When F on O's site next to Zn on In's site in bixbyite In2O3 in Ia-3 (charge +1, spin 1/2, on the In site with 6 O at a mean 2.19 Å, about C1 symmetry, nucleus: In with 6 O at 2.12 to 2.39 Å, 4.78 Å from the atom with the most spin) is calculated with r2SCAN on HSE06 geometries (remark: the isotropic part lacks core polarization), the ¹¹⁵In isotropic hyperfine constant is -135 MHz and the ¹¹⁵In dipolar hyperfine coupling T (A∥ = A_iso + 2T) is 1.50 MHz.